Calculated properties

r2SCAN+rVV10 with HSE06 band edges gives R-3m Bi(0001) on P-31m InSiTe3(0001) (remark: this method failed a lab check: a barrier's change between two metals on one substrate) a Schottky barrier to the conduction band of 0.103 eV and a Schottky barrier to the valence band of 0.770 eV.
r2SCAN+rVV10 with HSE06 band edges gives P4/mmm NbRu(101) on a F-43m ZrCoBi(110) substrate (remark: this method failed a lab check: a barrier's change between two metals on one substrate) a Schottky barrier to the conduction band of 0.0149 eV and a Schottky barrier to the valence band of 1.28 eV.
r2SCAN+rVV10 with HSE06 band edges predicts that Pnnm PtGe2(010) on a R-3m LaCuO2(01-12) substrate (remark: this method failed a lab check: a barrier's change between two metals on one substrate) has a Schottky barrier to the conduction band of 1.29 eV and a Schottky barrier to the valence band of 2.53 eV.
r2SCAN+rVV10 with HSE06 band edges gives Cmce Ga(100) on a R-3m Al4C3(0001) substrate (remark: this method failed a lab check: a barrier's change between two metals on one substrate) a Schottky barrier to the conduction band of 1.23 eV and a Schottky barrier to the valence band of 0.914 eV.